Computed values

Task: estimate the r²SCAN+rVV10 result for a free-standing (011) film of 3 cation layers cut from polar orthorhombic (Pca21) HfO2 (polar axis c, bare, faces named by its polarization as cut) (remark: not checked against measurements; the film left that phase as it relaxed, and what it became depends on the search).
Answer: average bond distance in metal layer 1 counting from the positively polarised surface 2.047 Å, average bond distance in metal layer 2 counting from the positively polarised surface 2.092 Å and average bond distance in metal layer 3 counting from the positively polarised surface 2.051 Å

Q: What does r²SCAN+rVV10 give for a t-ZrO₂ (001) slab in vacuum (P42/nmc, 4 cation layers) (orientation given for a 3.6 × 3.6 × 5.2 Å bulk cell, each surface carrying 2 adsorbed H₂O per 26 Å²) (remark: not checked against measurements; the film left that phase as it relaxed, and what it became depends on the search)?
A: The average bond distance in metal layer 1 counting inward from the surface (mean of top and bottom) is 2.197 Å and the average bond distance in metal layer 2 counting inward from the surface (mean of top and bottom) is 2.146 Å.

Q: What does r²SCAN+rVV10 give for a free-standing (001) film of 6 cation layers cut from monoclinic (P21/c) Hf0.5Zr0.5O2 (Hf and Zr in alternate planes, with 2 × (O replaced by NH) on each face per 27 Å² cell) (remark: not checked against measurements; sensitive to the arrangement of H)?
A: The average bond distance in metal layer 1 counting from the face with the higher vacuum energy is 2.064 Å, the average bond distance in metal layer 2 counting from the face with the higher vacuum energy is 2.132 Å, the average bond distance in metal layer 3 counting from the face with the higher vacuum energy is 2.129 Å, the average bond distance in metal layer 4 counting from the face with the higher vacuum energy is 2.131 Å, the average bond distance in metal layer 5 counting from the face with the higher vacuum energy is 2.137 Å and the average bond distance in metal layer 6 counting from the face with the higher vacuum energy is 2.082 Å.